DFT results

Cu at the (10-13)[1-210] symmetric tilt grain boundary in hcp Ru, substitutional at Ru site, 1.5 solute atoms/nm² by r²SCAN -> minimum Cu-Ru internuclear distance 2.50 Å, q$_{Bader}$(Cu solute) 0.05 e, Δδ$_{n}$ (normal expansion, relative to clean GB) -0.02 Å